Calculated properties

Within RPBE on r2SCAN geometries, vacancy-mediated La diffusion in AlMo3 in Pm-3n (on the Mo sublattice, in a pair with one Mo vacancy) (remark: not checked against measurements; activation energies built on it missed their lab check) is found to have a migration barrier (along [010]) of 4.93 eV, a upper bound on the migration barrier (in all three dimensions) of 5.21 eV and a top of the highest hop in which the guest moves (above the lowest guest-vacancy pair) of 4.93 eV.

Ag on Zr's site in ZrB2 in P6/mmm was studied in DFT (r2SCAN), where its Bader charge of Ag equals 0.27 e, its magnetic moment of Ag equals 0 μB, its relaxation volume equals 0.9 Å³, its shortest Ag-B distance equals 2.57 Å and its shortest Ag-Zr distance equals 3.14 Å.